{"compound": "CaGa2Al2", "space_group": "Imm2", "method": "PBEsol+D3(BJ)", "density of states N(E) averaged over approximately E_F ± 0.2 eV [states/eV per atom]": 0.269}
{"compound": "trigonal MgZn5O6", "space_group": "#164", "system": "under uniaxial strain of -2% in the [11-20] direction", "method": "WC", "reciprocal of the direction-averaged inverse hole effective mass [mₑ]": 1.040, "strain energy per atom [meV/atom]": 3.012, "σ_uniaxial (tensile > 0) [GPa]": -5.181}
{"compound": "zinc-blende AlP", "space_group": "#216", "system": "at the lattice parameters of GaP", "method": "PBEsol", "Hill shear modulus [GPa]": 45.90, "VRH-averaged elastic modulus E [GPa]": 118.2, "elastic tensor component C11 [GPa]": 133.6, "elastic tensor component C12 [GPa]": 72.22, "elastic tensor component C44 [GPa]": 60.13}
{"compound": "Na3SbAs2Cl2", "space_group": "Fmm2", "method": "PBEsol", "a [Å]": 9.107, "cell length b [Å]": 11.98, "lattice parameter c [Å]": 6.920, "volumetric mass density [g cm⁻³]": 3.620, "average distance from each atom to its closest neighbor [Å]": 2.761, "shortest center-to-vertex distance in the Na coordination polyhedron [Å]": 2.816}